Simulation summary

θ-alumina, Mg–Si complex (Mg_Al–Si_Al), charge -1, spin 1/2, on the Al site with 4 O at a mean 1.77 Å and the Al site with 6 O at a mean 1.93 Å, about C1 symmetry by PBEsol on HSE06 geometries (remark: this charge is never the stable one) -> total net spin on aluminum atoms 0.23 electrons, total net spin on magnesium atoms 0.00 electrons, total net spin on oxygen atoms 0.43 electrons, total net spin on silicon atoms 0.33 electrons